First-principles data

At the DD-r2SCAN level, a substitutional cobalt impurity at the silicon site in 4H-silicon carbide (No. 186) (ground-state configuration in each charge state) (remark: not checked against measurements) shows a relaxation volume (charge -2, Fermi level at the valence band top) of 5.4 Å³, a relaxation volume (charge -2, Fermi level at the conduction band bottom) of 4.5 Å³, a slope of the formation energy with tensile biaxial strain in the (001) plane (charge -2, Fermi level at the valence band top) of -78 meV/% and a slope of the formation energy with tensile strain under uniaxial stress along [100] (charge -2, Fermi level at the valence band top) of -31 meV/%. At the DD-r2SCAN level, the fluorine–titanium complex (F_i–Ti_Hf) in monoclinic hafnia (ground-state configuration in each charge state) (remark: the pair may not be bound; not checked against measurements) shows a relaxation volume (charge -3, Fermi level at the valence band top) of 9.8 Å³ and a relaxation volume (charge -3, Fermi level at the conduction band bottom) of 6.0 Å³.